Ba-doped Al6Ga30N36 / HSE06 level and multiphonon plus radiative capture, with detailed balance / temperature of the DLTS peak: 720 K